Simulation summary

[r²SCAN] tantalum titanium vanadium carbide Ta3Ti2VC6 (space group P-1), neutral H in an interstitial position (H(i)), 24-atom cell, from the pure elements: E_form = 1.31 eV